According to LDA (VWN), orthorhombic ordered NiGe0.5Si0.5 [Pmc21] (-0.5% uniaxial strain along [010]) has a density of electronic states g(E) within roughly 0.2 eV on either side of the Fermi level of 0.272 states/eV per atom.